DFT results

| Crystal | Space group | Theory | Lowest zone-center optical phonon frequency (negative if imaginary) [cm-1] |
|---|---|---|---|
| KLiZnTe2 | I-4m2 | PET-OMat-S (machine-learned potential) | 60.13 |
| AgCuAl | P21/m | EAM (force field) | 85.34 |
| BaMg2S3 | Immm | DFT (PBEsol) | 70.59 |
| HfCrRuAl | F-43m | r2SCAN meta-GGA | 195.9 |
| MgAg2SiSSe3 | Cm | SevenNet-0+D3(BJ) (machine-learned potential) | 23.26 |
| Ta5Mo3 | P4/mmm | DFT (PBEsol) | 38.14 |
| Rh4InSn6 | I-42m | MACE-MPA-0 (machine-learned potential) | 52.44 |
| Pd2Ga2Al | P-3m1 | DFT (PBEsol) | 115.8 |
| K2CaSn2S4 | C2/m | DFT (PBEsol) | 47.88 |
| V2Pd3 | I4/mmm | MACE-MPA-0 (machine-learned potential) | 78.06 |
| Li4BaBi2 | R-3m | DFT (PBEsol) | 45.05 |
| Pb2CdS3 | Immm | SevenNet-l3i5 (machine-learned potential) | -46.75 |
| CoAg3Cu2 | C2/m | MACE-MPA-0 (machine-learned potential) | 67.28 |
| La2CoAlO6 | R-3 | MACE-MPA-0 (machine-learned potential) | 38.08 |
| Ca6NiAs2 | P-62m | DFT (PBEsol) | 81.03 |
| Cu5Zn2Al | I4/mmm | PET-MAD-S 1.6 (machine-learned potential) | 131.1 |
| Ta2MoCo9 | P-3m1 | DFT (PBEsol) | 101.2 |
| Sc3PdAg2 | P4/mmm | PET-OMat-S (machine-learned potential) | 71.07 |
| RbAgS3 | C2/c | PET-OMat-S (machine-learned potential) | 23.67 |
| Cs2CaCl2I2 | I4/mmm | PBEsol+D3(BJ) | 31.48 |
| FeZn2 | Cmcm | SevenNet-l3i5 (machine-learned potential) | 48.12 |
| ordered Mg0.4Zn0.6S0.8Te0.2 | R3m | DFT (PBEsol) | 23.96 |
| Ta5Ru6Cu | Immm | PET-OMat-S (machine-learned potential) | 70.51 |
| Sc4Ir2Rh | R-3m | DFT (PBEsol) | 85.73 |
| ordered PbS0.75Se0.25 | P21/m | PET-OMat-S (machine-learned potential) | 14.53 |
| MoIr8 | I4/mmm | DFT (PBEsol) | 112.7 |
| Pt4CuGa | C2/m | DFT (PBEsol) | 68.04 |
| Zr4NbC4 | I4/m | PET-OMat-S (machine-learned potential) | 194.9 |
| HfZrAuAg | P4mm | PET-OMAD-S (machine-learned potential) | 111.4 |
| ScBiSb2Se6 | Cm | DFT-LDA | 49.58 |
| GaSn2Bi | I-42d | MACE-MPA-0 (machine-learned potential) | 26.94 |
| Mg2LaSnGe | I4mm | DFT (PBEsol) | 78.20 |